Calculated properties

When TaNi3 (space group Fmmm) is calculated with DFT (r2SCAN), the DOS near E_F (about ±0.4 eV) is 0.423 states/eV per atom.
We ran AM05 on Y2CO (space group R-3m) (remark: doubtful: the average over energy may be far from the value at the Fermi level itself, and can even change the other way) and found that its DOS near E_F (about ±0.4 eV) is 0.248 states/eV per atom.
We ran DFT (PBEsol) on Mg3Y6Cu2Ni (space group Cmmm) (-0.5% (010) biaxial strain) and found that its DOS near E_F (about ±0.4 eV) is 0.847 states/eV per atom, its E_strain is 0.324 meV/atom and its average of the two in-plane principal stresses (tension taken as positive) is -0.402 GPa.
When WMoSi4 (space group P4/nmm) is calculated with r²SCAN-L, the DOS near E_F (about ±0.4 eV) is 0.107 states/eV per atom.